Calculated properties

crystal	system	theory	remark	Maxwellian electron-impact ionization rate coefficient at T_e = 2 eV [m³/s]	Maxwellian electron-impact ionization rate coefficient at T_e = 3 eV [m³/s]	Maxwellian electron-impact ionization rate coefficient at T_e = 5 eV [m³/s]	Maxwellian electron-impact ionization rate coefficient at T_e = 10 eV [m³/s]
gaseous Te(iPr)Cl	name: chloro(isopropyl)tellurium	binary-encounter-Bethe (BEB) theory on Hartree-Fock orbitals with an ωB97M-V threshold	not checked against measurements	7.8e-16	4.9e-15	2.7e-14	1.2e-13
gaseous Mo(NtBu)2Cl2	name: bis(tert-butylimido)dichloromolybdenum	binary-encounter-Bethe (BEB) theory on Hartree-Fock orbitals with an ωB97M-V threshold	not checked against measurements; Hartree-Fock's electronic state may differ from DFT's	5.5e-16	5e-15	3.7e-14	2.1e-13
gaseous InMe3(OMe2)	name: (dimethyl ether)trimethylindium	binary-encounter-Bethe (BEB) theory on Hartree-Fock orbitals with an ωB97M-V threshold	not checked against measurements	7.2e-16	4.8e-15	2.8e-14	1.4e-13
gaseous GeCl3(OAc)	name: (acetato)trichlorogermane	binary-encounter-Bethe (BEB) theory on Hartree-Fock orbitals with an ωB97M-V threshold	not checked against measurements	1.7e-16	1.9e-15	1.6e-14	1e-13
gaseous VI3	name: vanadium triiodide	binary-encounter-Bethe (BEB) theory on Hartree-Fock orbitals with an ωB97M-V threshold	not checked against measurements; its ionization threshold is unsure; Hartree-Fock's electronic state may differ from DFT's	8.2e-16	6.2e-15	3.6e-14	1.6e-13
gaseous TiCl(NH2)	name: amidochlorotitanium	binary-encounter-Bethe (BEB) theory on Hartree-Fock orbitals with an ωB97M-V threshold	not checked against measurements; Hartree-Fock's electronic state may differ from DFT's	4.2e-16	2.8e-15	1.6e-14	7.4e-14
gaseous MnI(CO)2	name: dicarbonyliodomanganese	binary-encounter-Bethe (BEB) theory on Hartree-Fock orbitals with an ωB97M-V threshold	not checked against measurements; Hartree-Fock's electronic state may differ from DFT's	7.9e-16	4.8e-15	2.5e-14	1.1e-13
gaseous GeMe2I	name: iododimethylgermanium	binary-encounter-Bethe (BEB) theory on Hartree-Fock orbitals with an ωB97M-V threshold	not checked against measurements	8.5e-16	5.4e-15	2.9e-14	1.2e-13
gaseous HfF(NH2)	name: amidofluorohafnium	binary-encounter-Bethe (BEB) theory on Hartree-Fock orbitals with an ωB97M-V threshold	not checked against measurements; Hartree-Fock's electronic state may differ from DFT's; the spin-orbit correction may lower a closed shell slightly too much	1.1e-15	5.2e-15	2.1e-14	7.6e-14
gaseous NiCl2(NH3)	name: amminedichloronickel	binary-encounter-Bethe (BEB) theory on Hartree-Fock orbitals with an ωB97M-V threshold	not checked against measurements; Hartree-Fock's electronic state may differ from DFT's	2.4e-16	2.2e-15	1.5e-14	8.1e-14
gaseous ZnEt(CF3)	name: ethyl(trifluoromethyl)zinc	binary-encounter-Bethe (BEB) theory on Hartree-Fock orbitals with an ωB97M-V threshold	not checked against measurements	1.5e-16	1.4e-15	1e-14	6.3e-14
gaseous Mg(OH)(OMe)	name: hydroxo(methoxo)magnesium	binary-encounter-Bethe (BEB) theory on Hartree-Fock orbitals with an ωB97M-V threshold	not checked against measurements	2.6e-16	2e-15	1.2e-14	6.2e-14
gaseous RhCp(NH3)	name: ammine(cyclopentadienyl)rhodium	binary-encounter-Bethe (BEB) theory on Hartree-Fock orbitals with an ωB97M-V threshold	not checked against measurements; Hartree-Fock's electronic state may differ from DFT's	2.1e-15	1e-14	4.3e-14	1.7e-13
gaseous CoH2F	name: fluorodihydridocobalt	binary-encounter-Bethe (BEB) theory on Hartree-Fock orbitals with an ωB97M-V threshold	not checked against measurements; its ionization threshold is unsure; Hartree-Fock's electronic state may differ from DFT's; a ground state's spin is unsure; a species has a lower, rearranged form	7.1e-17	6.5e-16	4.8e-15	2.8e-14
gaseous GeCl2(OtBu)	name: (tert-butoxo)dichlorogermanium	binary-encounter-Bethe (BEB) theory on Hartree-Fock orbitals with an ωB97M-V threshold	not checked against measurements	3.1e-16	2.9e-15	2.2e-14	1.3e-13
gaseous Cr(PF3)	name: (trifluorophosphine)chromium	binary-encounter-Bethe (BEB) theory on Hartree-Fock orbitals with an ωB97M-V threshold	not checked against measurements; Hartree-Fock's electronic state may differ from DFT's	1.7e-15	6.4e-15	2.2e-14	7.6e-14